First-principles data

rev-vdW-DF2 gives Ni(CO) on Al/Ni-terminated NiAl(110) in the presence of preadsorbed Al(CH$_3$) (4.3 × 10¹⁴ cm⁻²) (supercell area of 0.94 nm²) (remark: this method missed its lab check on clean surfaces) a formation energy referenced to solid Ni and gas-phase CH$_4$, H$_2$O and H$_2$ of 0.27 eV and an E$_{ads}$ − E$_{ads}$(clean surface), positive if weaker of -1.71 eV.

HSE06 predicts that oxygen vacancy (V_O) in the vicinity of the Si$_2$N$_2$O/Si(001) interface (d = 0.3 Å into a-Si$_2$N$_2$O from interface 1, 2 Si nearest neighbors, E$_F$ − E$_V$(Si) = 0, O$_2$-molecule chemical potential) (remark: one site in one model; includes a wider rearrangement of the stack; not checked against measurements) has a defect formation energy in charge state 0 of 5.13 eV.

HISS predicts that interstitial H near the interface of amorphous La2O3 on amorphous HfO2 (2.6 Å into the amorphous HfO2 from interface 1, bonded to 1 O at charge +1, bonded to 1 Hf + 2 La at charge -1, Fermi level at the VBM of amorphous La2O3, against H2 molecules) (remark: one site in one model; its depth differs with its charge; not checked against measurements) has a defect formation energy in charge state -1 of 3.70 eV.

HISS gives interstitial Cl near the interface of Si4O5N2 on Si(001) (0.1 Å into the Si from interface 2, bonded to 1 Si at charge +1, bonded to 1 Si at charge -1, Fermi level at the VBM of Si, against Cl2 molecules) (remark: one site in one model; includes a wider rearrangement of the stack; not checked against measurements) a defect formation energy in charge state +1 of -0.73 eV.

HSE06 predicts that interstitial F in amorphous InGaZnO4 of low density (5.53 g/cm³) (at a site where it rests at charge -1 as a fluoride ion, with F bonded to Ga at 2.03 Å, Zn at 2.27 Å, In at 2.58 Å, Fermi level at the conduction band minimum, against ½F2) (remark: a learned potential made the glass; not checked against measurements; one site in one model; includes a lasting rearrangement of the glass) has a formation energy in charge state -1 of -2.99 eV.

RPBE//rev-vdW-DF2 predicts that H adatom on Ru(0001) precovered with 2.9 PF$_3$ per nm² (supercell area of 1.02 nm²) (remark: the same calculation in rev-vdW-DF2 missed its lab check on clean surfaces) has a ΔE$_f$ (vs. H$_2$(g)) of -0.45 eV and an E$_{ads}$ − E$_{ads}$(clean surface), positive if weaker of 0.02 eV.

rev-vdW-DF2 gives the ring species C(CH$_3$)(Si)CHCHCHCH adsorbed on HfSi(210) with Si as the outermost layer (b axis shortest, a axis longest) (remark: this method missed its lab check; some starts fell apart, so it may be short-lived) a formation energy relative to CH$_4$(g), SiH$_4$(g) and H$_2$(g) of 5.70 eV.

HSE06 predicts that interstitial O near the interface of SiO2 on the polar faces of 4H-SiC (2.0 Å into the amorphous SiO2 from interface 2, the C face, (000-1), of 4H-SiC against SiO2, bonded to 1 O + 1 Si at charge 0, bonded to 2 Si at charge -2, Fermi level at the VBM of 4H-SiC, against O2 molecules) (remark: one site in one model; not checked against measurements) has a defect formation energy in charge state 0 of 1.41 eV.

optB88-vdW//rev-vdW-DF2 gives cyclo[CCHCHCHCH] adsorbed on Mo/N-terminated β-Mo2N(001) (remark: the same calculation in rev-vdW-DF2 missed its lab check) a formation energy relative to CH$_4$(g) and H$_2$(g) of 4.17 eV.

RPBE//rev-vdW-DF2 gives cyclo[CCHCHCHCH] adsorbed on Si-terminated MnP-type RhSi(011) (axes b < a < c) precovered with 15.2 Si per nm² (supercell area of 1.58 nm²) (remark: the same calculation in rev-vdW-DF2 missed its lab check on clean surfaces) a formation energy relative to CH$_4$(g) and H$_2$(g) of 6.52 eV and an E$_{ads}$ − E$_{ads}$(clean surface), positive if weaker of -0.54 eV.

r2SCAN predicts that H interstitial near the o-Hf$_{0.5}$Zr$_{0.5}$O$_2$(100)/a-SiO$_2$ interface (6.2 Å into the orthorhombic Hf0.5Zr0.5O2 from interface 2, bonded to 1 O at charge +1, bonded to 1 Hf + 1 Zr at charge -1, Fermi level at the VBM of orthorhombic Hf0.5Zr0.5O2, against H2 molecules) (remark: one site in one model; not checked against measurements) has a defect formation energy in charge state -1 of 4.17 eV.

r2SCAN gives oxygen interstitial near the heterointerface of an amorphous Al$_2$O$_3$ film on amorphous InGa$_3$Zn$_2$O$_8$ (4.4 Å into the amorphous InGa3Zn2O8 from interface 1, bonded to 1 In + 2 O at charge +2, bonded to 1 Ga + 1 In + 1 Zn at charge -2, Fermi level at the VBM of amorphous InGa3Zn2O8, against O2 molecules) (remark: one site in one model; not checked against measurements) a defect formation energy in charge state 0 of 0.79 eV.

DD-PBE0 predicts that an interstitial O2 molecule in amorphous In-Ga-Zn oxide (In:Ga:Zn = 2:1:3) (at a site beside a void where it rests at charge 0 as a triplet O2 molecule, with O bonded to no metal, and O bonded to Zn at 2.39 Å, Fermi level at the conduction band minimum, against O2 gas) (remark: a learned potential made the glass; not checked against measurements, and a related check on crystals missed; without dispersion; one site in one model; includes a lasting rearrangement of the glass) has a formation energy in charge state 0 of 1.61 eV and a formation energy in charge state -1 of 0.46 eV.

RPBE//rev-vdW-DF2 predicts that CHCHCCCH adsorbed on Co/Si-terminated CoSi2(110) (remark: the same calculation in rev-vdW-DF2 missed its lab check; the surface itself rearranges) has a formation energy relative to CH$_4$(g) and H$_2$(g) of 7.61 eV.

r2SCAN predicts that V_O near the a-Al$_2$O$_3$/bixbyite-In$_2$O$_3$(001) interface (0.0 Å into the amorphous Al2O3 from interface 2, at a site bonded to 2 Al + 2 In, Fermi level at the VBM of bixbyite In2O3, against O2 molecules) (remark: one site in one model; a nearby site is lower; a lower state of another sort isn't counted; not checked against measurements) has a defect formation energy in charge state +1 of 3.27 eV.

optB88-vdW//rev-vdW-DF2 gives CH$_3$N(C)CH$_2$C(CH$_3$)O on Ni(111) (remark: the same calculation in rev-vdW-DF2 missed its lab check) a formation energy ΔE$_f$ with respect to gaseous CH$_4$, NH$_3$, H$_2$O and H$_2$ of 4.67 eV.